First-principles data

tetragonal PtMgBr₄ (P4̄2c, tetragonal) was studied in hybrid DFT (HSE06), where its magnetic moment per atom equals 0.00 Bohr magnetons per atom.

Within r²SCAN+U, monoclinic VCrCs₂F₆ (C2/m, monoclinic) (remark: the magnetic order is undecided) is found to have a magnetic moment per atom of 0.10 Bohr magnetons per atom.